Simulation summary

formula  symmetry  method  remark  result
Co4As3P  Pm  r²SCAN  -  net magnetic moment 0.2 μB per atom
Rh2VHf3  P4/mmm  r²SCAN  -  mean Bader basin volume (Hf) 14.9 Å³; mean Bader basin volume (V) 17.0 Å³; mean Bader basin volume (Rh) 21.7 Å³
Cr(HSeO3)(SeO3)·2H2O  Pc  r2SCAN+U+rVV10  -  other spins edge below the valence band top 0.91 eV; other spins edge above the conduction band bottom 0.13 eV
Ni2BiTe2  R-3m  r2SCAN+rVV10  -  reflectance (450 nm) 61 %; reflectance (550 nm) 58 %; reflectance (633 nm) 57 %; reflectance (650 nm) 58 %
V3O2(BO3)  P21212  r2SCAN+U  -  mean Bader basin volume (V) 9.0 Å³; mean Bader basin volume (B) 1.5 Å³; mean Bader basin volume (O) 12.1 Å³
GaCu2Te2S  Cc  r²SCAN  -  states at Fermi level with spin-orbit coupling 0.41 per eV per atom
Mo3NaFr2F12  R-3m  r2SCAN+U  -  volume 18 Å³ per atom
C10H8Cl2Cu2N2  P-1  r2SCAN+rVV10  -  electrons per atom (filled shells, N 2p) 3.4; band centre from the valence band top (filled shells, N 2p) -5.71 eV; electrons per atom (filled shells, H 1s) 0.6; band centre from the valence band top (filled shells, H 1s) -7.08 eV; electrons per atom (filled shells, Cu 3d) 9.7; band centre from the valence band top (filled shells, Cu 3d) -1.53 eV
Pb2Cu10O16Se4Cl7  Cm  r2SCAN+U+rVV10  -  net spin moment (with spin-orbit coupling) 2.99 μB per formula unit
Rb2HPO4·2H2O  P21/c  r²SCAN  -  shear modulus 8.8 GPa; Young's modulus 23.9 GPa; Poisson ratio 0.36; density 2.91 g/cm³; hydrostatic bulk modulus 27.7 GPa; universal anisotropy index 2.7
AuSr2O3  Immm  r²SCAN  -  permittivity at 633 nm (ε1) 2.6; permittivity at 633 nm (ε2) 0.27
Mo2WTa  P4/mmm  r²SCAN  -  elastic constant (C11) 478 GPa; elastic constant (C12) 165 GPa; elastic constant (C13) 165 GPa; elastic constant (C33) 474 GPa; elastic constant (C44) 105 GPa; elastic constant (C66) 100 GPa
Sr3Zn9Ga2  Immm  r²SCAN  -  formation energy -0.2 eV per atom
Cu6As  R-3m  r²SCAN  -  unscreened plasma energy of free electrons 6.37 eV; least unscreened plasma energy over polarisations 6.28 eV; lowest plasmon 14.73 eV; plasmonic quality −ε1/ε2 at 633 nm 0.18; sunlight absorbed by an opaque piece 35 %; daylight through a 10 nm film 22 %
C22H16N6O10Zn  P-1  HSE06  -  calculated band gap 3.2 eV
Sc5Ni2In4  Pbam  r²SCAN  -  states at the Fermi level per eV per atom of its element (Sc 3d) 0.61; states at the Fermi level per eV per atom of its element (Ni 3d) 0.23; states at the Fermi level per eV per atom of its element (In 5s) 0.022; states at the Fermi level per eV per atom of its element (In 5p) 0.26
V2Mg4O9  P-3c1  HSE06  -  calculated least direct gap 3.57 eV; calculated band gap with spin-orbit coupling 3.49 eV
Pt4YSr2Ge3  P-4m2  r²SCAN  -  resistivity times mean free path along worst axis 34.1 ×10⁻¹⁶ Ω m²
SnAgPdMg  F-43m  r²SCAN  -  volume 18 Å³ per atom
InBiBa4O8  Cmmm  r²SCAN  -  electron mass (along b) 0.54 m_e; electron mass (along a) 0.64 m_e; electron mass (along c) 0.69 m_e
MnPd12Cu3  P4/mmm  r²SCAN  metallic, and in good metals electrons carry most of the heat  bulk over shear modulus 3.31; longitudinal sound speed 4.71 km/s; transverse sound speed 2.19 km/s; mean sound speed 2.46 km/s; Debye temperature 302 K; minimum lattice thermal conductivity 0.86 W/(m K)
ScPdCa2O6  P21/c  r²SCAN  -  electrons per atom (filled shells, Pd 4d) 7.6; band centre from the Fermi level (filled shells, Pd 4d) -4.30 eV; electrons per atom (filled shells, Sc 3d) 1.3; band centre from the Fermi level (filled shells, Sc 3d) -2.60 eV; electrons per atom (filled shells, O 2p) 5.0; band centre from the Fermi level (filled shells, O 2p) -2.07 eV
ZrZnIn2  P4/mmm  r²SCAN  -  elastic constant (C11) 169 GPa; elastic constant (C12) 51.7 GPa; elastic constant (C13) 58.8 GPa; elastic constant (C33) 172 GPa; elastic constant (C44) 57.2 GPa; elastic constant (C66) 58.6 GPa
Al4NiCo2  R-3m  r²SCAN  -  states at the Fermi level per eV per atom of its element (Co 3d) 0.68; states at the Fermi level per eV per atom of its element (Ni 3d) 0.27; states at the Fermi level per eV per atom of its element (Al 3p) 0.19
Zr5Si3Sb  P63/mcm  r²SCAN  -  volume 20 Å³ per atom
Ag2F5  C2/m  r²SCAN  -  elastic constant (C11) 97.5 GPa; elastic constant (C12) -3.2 GPa; elastic constant (C13) 10.3 GPa; elastic constant (C22) 81.3 GPa; elastic constant (C23) 37.5 GPa; elastic constant (C33) 39.0 GPa
MnBa2TeSe2  Pnma  r2SCAN+rVV10  -  elastic constant (C44) 21.4 GPa; elastic constant (C55) 23.4 GPa; elastic constant (C66) 25.5 GPa
LaP2  P21/c  r2SCAN shifted to the HSE06 gap  -  refractive index at long wavelengths 3.64; electronic permittivity 13.3; refractive index at 589 nm 4.22; birefringence at long wavelengths 0.253; birefringence at 589 nm 0.546; onset of direct absorption at 1 per μm 1.42 eV
Cu2O5Se  C2/m  r²SCAN  -  shear modulus 17.4 GPa; Young's modulus 48.6 GPa; Poisson ratio 0.40; density 4.70 g/cm³; hydrostatic bulk modulus 66.0 GPa; universal anisotropy index 46
Fe3V2Ta  P4/mmm  r²SCAN  -  states at the Fermi level per eV per atom of its element (Ta 5d) 0.66; states at the Fermi level per eV per atom of its element (V 3d) 0.60; states at the Fermi level per eV per atom of its element (Fe 3d) 0.54
CaMgBi3  Pbcm  r2SCAN+rVV10  -  states at the Fermi level 0.48 per eV per atom
IrPtSr2N2  Pmmm  r²SCAN  -  permittivity at 633 nm (ε1) -0.68; permittivity at 633 nm (ε2) 4.4